DFT results

At the AM05 level, Mg12Zn2In3Ga (P-6) (+1% biaxial strain in the (10-10) plane) shows a theoretical VBM–CBM gap of 0.00 eV.

At the PBEsol level, CeORuSb (P4/nmm) (on the lattice of CeRuAsO) shows a C13 of 143.6 GPa, a C33 of 163.7 GPa, a C44 of 85.75 GPa, a maximum spin magnetic moment on a single atom of 0.402 μB, a Poisson's ratio ν_H in the Hill approximation of 0.330 and a polycrystalline longitudinal sound velocity of 5.101 km s⁻¹.

At the SOGGA11 level, Ag2Ni (P-3m1) shows a ΔH_f of 0.15 eV atom⁻¹.

At the r2SCAN level, EuHCl (P4/nmm) (-1% uniaxial strain along [110]) shows a magnetic moment of 2.33 μB per atom.

According to r2SCAN, CoNi3Ru6 (P4mm) (-3.6% biaxial strain in the (001) plane) (remark: doubtful) has a maximum spin magnetic moment on a single atom of 1.585 μB.

According to r2SCAN, Ca2CuInO3S (P4/nmm) has a ΔH_f of -2.02 eV atom⁻¹.

At the PBEsol level, GeMg2SiSr2 (P21/m) shows a N(E) within ~0.4 eV of E_F of 0.175 states/eV per atom.

At the MACE-MPA-0 (machine-learned potential) level, Mn2Co3Ga (P-3m1) shows a C44 of 82.72 GPa, a Poisson's ratio ν_H in the Hill approximation of 0.264, a polycrystalline longitudinal sound velocity of 6.003 km s⁻¹, a v_t (polycrystal) of 3.400 km s⁻¹ and a Debye temperature from elastic wave velocities of 493.7 K.

At the LDA level, C8H18N2O4 (C2/m) shows a theoretical direct gap E_g,dir of 4.922 eV.

According to RPA@r2SCAN, CrNa2O4Sc (P2/m) has a ΔH_f of -2.66 eV atom⁻¹.

According to r2SCAN, FeMn6Pt2 (C2/m) (on the lattice of FePt2Ni6) has a theoretical VBM–CBM gap of 0.00 eV.

At the PBEsol level, NaGaSb (C2/m) shows a volume of 27.7 Å³/atom.